Calculated properties

Task: estimate the DFT-r2SCAN result for RbNi2F6 (Fd-3m).
Answer: elongation of the Wulff shape 1, particle flatness (Wulff model) 1, weighted surface energy of the Wulff shape 0.598 J/m^2, energy of formation of a 5 nm nanocrystal -2.314 eV per atom and sphericity of the equilibrium crystal shape 0.95

Q: What does DFT-r2SCAN give for Eu$_{2}$SiN$_{3}$ (Cmce)?
A: The elongation of the Wulff shape is 1.15, the particle flatness (Wulff model) is 1.17, the proportion of the equilibrium particle surface occupied by the dominant facet type is 35 %, the weighted surface energy of the Wulff shape is 1.225 J/m^2, the energy of formation of a 5 nm nanocrystal is -1.283 eV per atom and the sphericity of the equilibrium crystal shape is 0.89.

Task: estimate the DFT-r2SCAN result for Fe5Co2 (R-3m).
Answer: elongation of the Wulff shape 1.018, particle flatness (Wulff model) 1, weighted surface energy of the Wulff shape 2.76 J/m^2, energy of formation of a 5 nm nanocrystal 0.100 eV per atom and sphericity of the equilibrium crystal shape 0.97

Task: estimate the r2SCAN+rVV10 result for Fe$_{6}$ZnInN$_{2}$ (Fm$\bar{3}$m).
Answer: elongation of the Wulff shape 1, particle flatness (Wulff model) 1, weighted surface energy of the Wulff shape 1.742 J/m^2, energy of formation of a 5 nm nanocrystal 0.110 eV per atom and sphericity of the equilibrium crystal shape 0.97

Q: What does DFT-r2SCAN give for Zr5AlPb3 (P63/mcm)?
A: The elongation of the Wulff shape is 1.14, the particle flatness (Wulff model) is 1, the proportion of the equilibrium particle surface occupied by the dominant facet type is 54 %, the weighted surface energy of the Wulff shape is 1.35 J/m^2, the energy of formation of a 5 nm nanocrystal is -0.210 eV per atom and the sphericity of the equilibrium crystal shape is 0.93.

Q: What does DFT-r2SCAN give for Ba2CoWO6 (Fm-3m)?
A: The elongation of the Wulff shape is 1, the particle flatness (Wulff model) is 1, the weighted surface energy of the Wulff shape is 0.993 J/m^2, the energy of formation of a 5 nm nanocrystal is -2.514 eV per atom and the sphericity of the equilibrium crystal shape is 0.94.

Task: estimate the DFT-r2SCAN result for Y$_{6}$CoBi$_{2}$ (P$\bar{6}$2m).
Answer: elongation of the Wulff shape 1.18, particle flatness (Wulff model) 1, proportion of the equilibrium particle surface occupied by the dominant facet type 36 %, weighted surface energy of the Wulff shape 0.93 J/m^2, energy of formation of a 5 nm nanocrystal -0.341 eV per atom and sphericity of the equilibrium crystal shape 0.96

Task: estimate the DFT-r2SCAN result for Y3Tl5 (Cmcm).
Answer: elongation of the Wulff shape 1.01, particle flatness (Wulff model) 1.121, proportion of the equilibrium particle surface occupied by the dominant facet type 39 %, weighted surface energy of the Wulff shape 0.79 J/m^2, energy of formation of a 5 nm nanocrystal -0.251 eV per atom and sphericity of the equilibrium crystal shape 0.95

Task: estimate the r2SCAN+rVV10 result for La$_{4}$Ni$_{3}$Sn$_{8}$ (Pmm2).
Answer: elongation of the Wulff shape 1.09, particle flatness (Wulff model) 1.019, proportion of the equilibrium particle surface occupied by the dominant facet type 37 %, weighted surface energy of the Wulff shape 1.11 J/m^2, energy of formation of a 5 nm nanocrystal -0.524 eV per atom and sphericity of the equilibrium crystal shape 0.95

Task: estimate the DFT-r2SCAN result for Hf$_{2}$ZrN$_{2}$ (R$\bar{3}$m).
Answer: elongation of the Wulff shape 1.13, particle flatness (Wulff model) 1, proportion of the equilibrium particle surface occupied by the dominant facet type 94 %, weighted surface energy of the Wulff shape 1.755 J/m^2, energy of formation of a 5 nm nanocrystal -1.391 eV per atom and sphericity of the equilibrium crystal shape 0.83

Task: estimate the r2SCAN+rVV10 result for Sc$_{4}$SbS$_{3}$ (P6$_{3}$/mmc).
Answer: elongation of the Wulff shape 1.12, particle flatness (Wulff model) 1, weighted surface energy of the Wulff shape 1.099 J/m^2, energy of formation of a 5 nm nanocrystal -1.708 eV per atom and sphericity of the equilibrium crystal shape 0.95

Q: What does r2SCAN+rVV10 give for Ca3PdCu (P21/m)?
A: The elongation of the Wulff shape is 1.12, the particle flatness (Wulff model) is 1.083, the proportion of the equilibrium particle surface occupied by the dominant facet type is 16 %, the weighted surface energy of the Wulff shape is 0.81 J/m^2, the energy of formation of a 5 nm nanocrystal is -0.167 eV per atom and the sphericity of the equilibrium crystal shape is 0.95.

Q: What does DFT-r2SCAN give for inverse perovskite Eu$_{3}$SnO?
A: The elongation of the Wulff shape is 1, the particle flatness (Wulff model) is 1, the proportion of the equilibrium particle surface occupied by the dominant facet type is 39 %, the weighted surface energy of the Wulff shape is 0.852 J/m^2, the energy of formation of a 5 nm nanocrystal is -1.574 eV per atom and the sphericity of the equilibrium crystal shape is 0.97.

Task: estimate the DFT-r2SCAN result for Hf$_{3}$GeO$_{8}$ (I$\bar{4}$2m).
Answer: elongation of the Wulff shape 1, particle flatness (Wulff model) 1.14, weighted surface energy of the Wulff shape 1.56 J/m^2, energy of formation of a 5 nm nanocrystal -3.169 eV per atom, sphericity of the equilibrium crystal shape 0.95 and A({001})/A$_{total}$ from the Wulff construction 13 %

Task: estimate the r2SCAN+rVV10 result for La$_{4}$ScTe$_{5}$ (R$\bar{3}$m).
Answer: elongation of the Wulff shape 1.03, particle flatness (Wulff model) 1, proportion of the equilibrium particle surface occupied by the dominant facet type 94 %, weighted surface energy of the Wulff shape 0.61 J/m^2, energy of formation of a 5 nm nanocrystal -1.539 eV per atom and sphericity of the equilibrium crystal shape 0.82

Q: What does r2SCAN+rVV10 give for Tb$_{4}$As$_{3}$Se (I4/mmm)?
A: The elongation of the Wulff shape is 1.04, the particle flatness (Wulff model) is 1, the weighted surface energy of the Wulff shape is 0.89 J/m^2, the energy of formation of a 5 nm nanocrystal is -1.761 eV per atom, the sphericity of the equilibrium crystal shape is 0.81 and the A({001})/A$_{total}$ from the Wulff construction is 32.5 %.

Q: What does r2SCAN+rVV10 give for LiMn2I6 (P-31m)?
A: The elongation of the Wulff shape is 1, the particle flatness (Wulff model) is 1.73, the proportion of the equilibrium particle surface occupied by the dominant facet type is 35 %, the weighted surface energy of the Wulff shape is 0.17 J/m^2, the energy of formation of a 5 nm nanocrystal is -0.781 eV per atom and the sphericity of the equilibrium crystal shape is 0.88.

Task: estimate the r2SCAN+rVV10 result for Sc$_{2}$TaN$_{3}$ (Pnma).
Answer: elongation of the Wulff shape 1, particle flatness (Wulff model) 1.073, weighted surface energy of the Wulff shape 1.79 J/m^2, energy of formation of a 5 nm nanocrystal -1.796 eV per atom and sphericity of the equilibrium crystal shape 0.82

Task: estimate the DFT-r2SCAN result for MnSn$_{2}$ (manganese distannide) (I4/mcm).
Answer: elongation of the Wulff shape 1, particle flatness (Wulff model) 1.008, weighted surface energy of the Wulff shape 0.72 J/m^2, energy of formation of a 5 nm nanocrystal 0.134 eV per atom and sphericity of the equilibrium crystal shape 0.95

Task: estimate the DFT-r2SCAN result for MoSb$_{2}$Se (P2$_{1}$/c).
Answer: elongation of the Wulff shape 1.26, particle flatness (Wulff model) 1.74, proportion of the equilibrium particle surface occupied by the dominant facet type 35 %, weighted surface energy of the Wulff shape 0.529 J/m^2, energy of formation of a 5 nm nanocrystal -0.190 eV per atom and sphericity of the equilibrium crystal shape 0.81

Task: estimate the DFT-r2SCAN result for GaGeO$_{3}$ (P$\bar{3}$1m) (remark: with most of the surface rearranged).
Answer: elongation of the Wulff shape 1, particle flatness (Wulff model) 1.06, proportion of the equilibrium particle surface occupied by the dominant facet type 36 %, weighted surface energy of the Wulff shape 1.19 J/m^2, energy of formation of a 5 nm nanocrystal -1.702 eV per atom and sphericity of the equilibrium crystal shape 0.955

Q: What does r2SCAN+rVV10 give for LuPdGa$_{2}$ (Cmcm)?
A: The elongation of the Wulff shape is 1.03, the particle flatness (Wulff model) is 1.05, the proportion of the equilibrium particle surface occupied by the dominant facet type is 31 %, the weighted surface energy of the Wulff shape is 1.661 J/m^2, the energy of formation of a 5 nm nanocrystal is -0.606 eV per atom and the sphericity of the equilibrium crystal shape is 0.96.

Task: estimate the r2SCAN+rVV10 result for CaSb2Te4 (R-3m).
Answer: elongation of the Wulff shape 1, particle flatness (Wulff model) 2.61, proportion of the equilibrium particle surface occupied by the dominant facet type 57 %, weighted surface energy of the Wulff shape 0.27 J/m^2, energy of formation of a 5 nm nanocrystal -0.514 eV per atom and sphericity of the equilibrium crystal shape 0.763

Task: estimate the r2SCAN+rVV10 result for CaNiIn$_{2}$ (Cmcm).
Answer: elongation of the Wulff shape 1, particle flatness (Wulff model) 1.21, proportion of the equilibrium particle surface occupied by the dominant facet type 29 %, weighted surface energy of the Wulff shape 1.09 J/m^2, energy of formation of a 5 nm nanocrystal -0.264 eV per atom and sphericity of the equilibrium crystal shape 0.94

Task: estimate the DFT-r2SCAN result for ThRh2Si2 (I4/mmm).
Answer: elongation of the Wulff shape 1, particle flatness (Wulff model) 1.21, proportion of the equilibrium particle surface occupied by the dominant facet type 39.9 %, weighted surface energy of the Wulff shape 1.69 J/m^2, energy of formation of a 5 nm nanocrystal -0.912 eV per atom and sphericity of the equilibrium crystal shape 0.95

Task: estimate the r2SCAN+U result for KCrO2 (P63/mmc).
Answer: elongation of the Wulff shape 1, particle flatness (Wulff model) 1.19, proportion of the equilibrium particle surface occupied by the dominant facet type 56 %, weighted surface energy of the Wulff shape 0.94 J/m^2, energy of formation of a 5 nm nanocrystal -2.046 eV per atom and sphericity of the equilibrium crystal shape 0.925

Q: What does DFT-r2SCAN give for La$_{2}$Zn$_{5}$In (Cmcm) (remark: with most of the surface rearranged)?
A: The elongation of the Wulff shape is 1.01, the particle flatness (Wulff model) is 1.02, the weighted surface energy of the Wulff shape is 1.021 J/m^2, the energy of formation of a 5 nm nanocrystal is -0.262 eV per atom and the sphericity of the equilibrium crystal shape is 0.95.

Task: estimate the r2SCAN+rVV10 result for BaPt2O6 (P-31m).
Answer: elongation of the Wulff shape 1, particle flatness (Wulff model) 1.38, weighted surface energy of the Wulff shape 1.04 J/m^2, energy of formation of a 5 nm nanocrystal -1.046 eV per atom and sphericity of the equilibrium crystal shape 0.91

Q: What does DFT-r2SCAN give for YHf$_{5}$N$_{6}$ (C2/m)?
A: The elongation of the Wulff shape is 1, the particle flatness (Wulff model) is 1.008, the weighted surface energy of the Wulff shape is 1.57 J/m^2 and the energy of formation of a 5 nm nanocrystal is -1.721 eV per atom.

Q: What does DFT-r2SCAN give for β-potassium sulfate?
A: The elongation of the Wulff shape is 1.01, the particle flatness (Wulff model) is 1.11, the proportion of the equilibrium particle surface occupied by the dominant facet type is 22 %, the weighted surface energy of the Wulff shape is 0.35 J/m^2, the energy of formation of a 5 nm nanocrystal is -2.004 eV per atom and the sphericity of the equilibrium crystal shape is 0.943.

Q: What does r2SCAN+rVV10 give for Tb$_{4}$Se$_{5}$ (I4/m)?
A: The elongation of the Wulff shape is 1, the particle flatness (Wulff model) is 1.122, the proportion of the equilibrium particle surface occupied by the dominant facet type is 60 %, the weighted surface energy of the Wulff shape is 0.72 J/m^2, the energy of formation of a 5 nm nanocrystal is -2.013 eV per atom and the sphericity of the equilibrium crystal shape is 0.82.

Q: What does DFT-r2SCAN give for V$_{13}$Cr$_{3}$ (Amm2)?
A: The elongation of the Wulff shape is 1.01, the particle flatness (Wulff model) is 1.01, the weighted surface energy of the Wulff shape is 2.86 J/m^2, the energy of formation of a 5 nm nanocrystal is 0.313 eV per atom and the sphericity of the equilibrium crystal shape is 0.96.